{"compound": "MgO", "space_group": "Fm-3m", "system": "V on Mg's site, charge +1, 2 unpaired electrons", "method": "r2SCAN", "distance between V and its 4 nearest O neighbours [Å]": 2.03, "V–O stretching force constant for the 4 nearest O neighbors [eV/Å²]": 4.2, "V–O distance (5th to 6th nearest O atoms) [Å]": 2.09, "radial spring constant between vanadium and the 5th to 6th closest oxygen atoms [eV/Å²]": 4.4}